BKS (force field) run on β-cristobalite O2Si (space group I-42d) (remark: doubtful) finished: energy difference ΔE with respect to the P41212 phase = 27.18 meV per atom